Computed values

InGa₄PBi₄ [R3m, No. 160] by PBEsol (remark: without LO-TO splitting) -> highest Γ-point phonon frequency 292 cm^-1
Ga₂AlPSb₂ [P3m1, No. 156], -2% (101̄0) biaxial strain by r2SCAN (remark: without LO-TO splitting) -> highest Γ-point phonon frequency 365 cm^-1
MgSnF₆ [Fm3̄m, No. 225] by PET-MAD-S 1.6 (machine-learned potential) (remark: without LO-TO splitting) -> highest Γ-point phonon frequency 664 cm^-1
BaPtInSn₂ [Imm2, No. 44] by PET-OMAD-S (machine-learned potential) (remark: without LO-TO splitting) -> highest Γ-point phonon frequency 174 cm^-1